Calculated properties

| Crystal | Symmetry | System | Method | Remark | Result |
|---|---|---|---|---|---|
| In2O3 monolayer (α-In2Se3 prototype) | - | coherent polarization reversal at fixed lattice | DFT-PBEsol | not checked against measurements | polarisation reversal barrier 0.79 meV per 5-atom cell |
| TiSi | Pnma | S trapped at a vacancy of Ti, S next to 1 Si and 4 Ti, host Si displaced off the lattice sites, including the vacancy's formation, S taken from H2S with release of H2, removed Ti referred to the pure element | r2SCAN+rVV10 on rescaled r2SCAN geometries | not checked against measurements | energy of solution ΔE_sol (ZPE not included) 3.45 eV; E_sol incl. r2SCAN ZPE 3.37 eV |
| amorphous oxide with a metal composition of In:Ga:Zn = 5:1:6 | - | O atom (bonded to 2 In and 2 Zn; 2.66 Å from the defect) at an O vacancy with one H 3.7 Å away (charge -1; as H on metal; the missing O was bonded to 2 In and 2 Zn; the metals nearest to the vacant site are Zn at 1.8 Å, In at 2.0 Å, Zn at 2.3 Å, In at 2.7 Å and In at 3.4 Å) | LAK on r2SCAN geometries | such values missed their lab check; a learned potential made the glass; it may ionize in a larger cell; metals trap two of the electrons, and in HSE06 such forms are almost never as stable as charge +1 | ¹⁷O quadrupole coupling constant (C_Q) -2.51 MHz |
| [Ce(C6H15NO3)(H2O)5]³⁺ complex in water | - | capped square antiprismatic, doublet, ligand bound by 3 alcohol OH and 1 amine N, protonated at coordinated alcohol O ×3; ligand, in any protonation state: triethanolamine | B3LYP-D4/C-PCM with no outer waters | - | shortest bond length from Ce to the ligand's alcohol OH 2.528 Å; longest bond length from Ce to the ligand's alcohol OH 2.579 Å; Ce–N_amine bond distance 2.815 Å; d_min(Ce–OH2) 2.593 Å; longest Ce–O(H2O) bond 2.623 Å |
| Pt(cyclo[C(CH2)CHCHCHCH]) adspecies on the (111) surface of platinum | - | - | rev-vdW-DF2 | this method missed its lab check; an adsorbate's ring lies on the surface, and has nearly left its metal | formation energy w.r.t. Pt(s) + CH4(g) + H2(g) 5.75 eV |
| amorphous oxide with a metal composition of In:Ga:Zn = 1:4:1 | - | In atom (neighbours O at 2.09, 2.10, 2.16, 2.17, 2.27 and 2.60 Å; nearest metal Zn at 3.08 Å), defect-free quenched configuration #4 | LAK ΔSCF on r2SCAN geometries | not checked against measurements; a learned potential made the glass | In 3d BE shift vs. mean In BE of the defect-free film -0.10 eV |
| monoclinic HfO2 | P21/c | Ca on Hf's site next to N on O's site, charge +1, spin 1, on the O site with 3 Hf at a mean 2.08 Å, about C1 symmetry, nucleus: O with 1 N at 1.26 Å, 2 Hf at 2.30 to 2.36 Å and 1 Ca at 2.43 Å, 1.26 Å from the atom with the most spin | DFT-HSE06 | - | p-orbital spin population in the atom's PAW sphere 0.348 electrons |
| EtSH adsorbed on bare TaC(100) | - | coverage 0.78 per nm², intact | r2SCAN+rVV10 | this method missed its lab check | adsorption energy E_ads (negative = exothermic) -1.11 eV |
| beta-Ga2O3 | #12 | defect pair of lithium incorporated on the gallium sublattice and a hydrogen interstitial defect (Li_Ga–H_i), Ga site type: 4 × O at mean 1.84 Å, spin polarization 2 μB at q = +1 and 1 μB at q = 0 | HISS + one-dimensional multiphonon theory with HSE06 coupling | from an extrapolated curve; other routes probably dominate; such values missed their lab check badly, and real capture can be far faster | direct nonradiative multiphonon electron capture cross section at T = 300 K, initial charge state +1 1.4e-24 cm² |
| cubic SrTiO3 (Pm-3m) with W on 3.7% of the Ti sites (6.2×10²⁰ cm⁻³) | - | periodic array of neutral dopants, at the undoped r2SCAN lattice, no spin-orbit coupling | TASK on r2SCAN geometries | not checked against measurements | number of free electrons donated by each dopant atom 2 |
| clean Si-Co-Si trilayer-terminated CoSi2(111) | - | surface Co atom (bonded to 7 Si, and to N of the adsorbate; 0.4 Å below the adsorbate-free surface's top heavy atom) beside intact adsorbed benzotriazole, coverage = 0.91/nm2 | RPBE ΔSCF on r2SCAN+rVV10 geometries | its lab check passed, but had no case like this | cobalt 2p3/2 core-electron binding energy shift (ΔCEBE) from the same level in the substrate 0.05 eV |
| elementary step CH2CNH* → CH2CN* + H* on the Al/Cu-terminated η2-CuAl(001) surface, with cell axes ordered b < c < a | - | - | harmonic transition-state theory on optB88-vdW//rev-vdW-DF2 | the same calculation in rev-vdW-DF2 missed its lab check on barriers | log10 kf(200 °C) in s⁻¹ -1.0; log10 kf(300 °C) in s⁻¹ 1.5; log10 kf(400 °C) in s⁻¹ 3.3; log10(k_rev/s⁻¹) at 300 °C, per site at unit coverages 2.0; log10 of the reactive uptake coefficient per gas-surface collision at T = 300 °C 0.0 |